Computed values

PbSnS2 in Amm2 was studied in r2SCAN+rVV10, where its volume equals 24.8 Å³/atom.
Within SevenNet-0 (machine-learned potential), La4Au3Ag in Pmm2 is found to have a volume of 28.4 Å³/atom.